Calculated properties

TASK predicts that an O vacancy near the interface of Al2O3 on GaN(0001) (4.8 Å into the amorphous Al2O3 from interface 1, the Ga face, (0001), of GaN against Al2O3) (remark: one site in one model; shallow levels aren't counted; a lower state of another sort isn't counted; a lower structure may be missing) has a stable defect charge at E<sub>F</sub> − E<sub>V</sub> = 0, with E<sub>V</sub> that of GaN of 2 e and a stable defect charge state at E<sub>F</sub> = E<sub>C</sub> of GaN of 0.00 e.